Crystal & System & Theory & Remark & Result \\
\hline
surface reaction CF$_{3}$C(O)O_ads → CF$_{2}$C(O)O_ads + F_ads on Ir(111) with 5.8 × 10¹⁴ cm⁻² of preadsorbed O & 1.03 nm² surface supercell & harmonic transition-state theory on r2SCAN+rVV10//rev-vdW-DF2 & the same calculation in rev-vdW-DF2 missed its lab check on clean surfaces' barriers & log10 of the forward rate constant in s⁻¹ (200 °C) -10.0; log10 of the forward rate constant in s⁻¹ (300 °C) -6.0; log10 of the forward rate constant in s⁻¹ (400 °C) -3.1; log10 of the backward rate constant in s⁻¹ (300 °C, per site at unit coverages) -1.9 \\
reaction Ti(CH3CH(CH3)O)4* + H* → Ti(CH3CH(CH3)O)3* + CH3CH(CH3)OH* on Si-terminated C54-TiSi2(111) & - & harmonic transition-state theory on r2SCAN+rVV10//rev-vdW-DF2 & the same calculation in rev-vdW-DF2 missed its lab check on barriers; the saddle is only one stage's, and another may be higher; DFT didn't follow the whole path & log10 of the forward rate constant in s⁻¹ (200 °C, per site at unit coverages) -6.7; log10 of the forward rate constant in s⁻¹ (300 °C, per site at unit coverages) -3.2; log10 of the forward rate constant in s⁻¹ (400 °C, per site at unit coverages) -0.7 \\